Calculated properties

O vacancy close to the Si(111)/SiO2 interface, d = 1.0 Å from interface 2 into a-SiO2, local coordination 2 × Si by hybrid DFT (HSE06) (remark: one site in one model; shallow levels aren't counted) => stable defect charge state q from VBM to CBM of Si 0.00 e
nitrogen dangling bond (two silicon neighbors) with added hydrogen close to the interface between Si2N2O and (001) silicon, 4.6 Å from interface 1 on the amorphous Si2N2O side by HISS (remark: one site in one model; shallow levels aren't counted; a lower structure may be missing) => stable defect charge state q from VBM to CBM of Si 0.00 e
Si dangling bond (backed by two Si and one O) with B in place of the Si near the interface of Al2O3 on Si(001), 0.6 Å inside the Si from interface 2, where its bottom (001) surface meets Al2O3 by hybrid DFT (HSE06) (remark: one site in one model; shallow levels aren't counted) => stable defect charge state q from VBM to CBM of Si 0.00 e
Si dangling bond (backed by two N and one O) with B in place of the Si near the interface of Si4O5N2 on Si(001), 4.1 Å from interface 1 on the amorphous Si4O5N2 side by hybrid DFT (HSE06) (remark: one site in one model; shallow levels aren't counted) => stable defect charge state q from VBM to CBM of Si 0.00 e
Si dangling bond (backed by two Si and one O) with added F near the interface of La-doped HfO2/SiO2 on Si(001), 0.5 Å below the upper SiO2/Si(001) interface (interface 1), in the Si by HISS (remark: one site in one model; shallow levels aren't counted; a lower structure may be missing) => stable defect charge state q from VBM to CBM of Si 0.00 e
an N dangling bond (backed by three Si) near the interface of Si3N4 on Si(111), 5.1 Å into the amorphous Si3N4 from interface 1 by DFT (r2SCAN) (remark: one site in one model; shallow levels aren't counted) => stable defect charge state q from VBM to CBM of Si -1 e
an O vacancy near the interface of Hf0.5Zr0.5O2/SiO2 on Si(001), 0.1 Å into the amorphous SiO2 from interface 1, the upper (001) face of Si against SiO2, at a site bonded to 2 Si by hybrid DFT (HSE06) (remark: one site in one model; shallow levels aren't counted) => stable defect charge state q from VBM to CBM of Si 0.00 e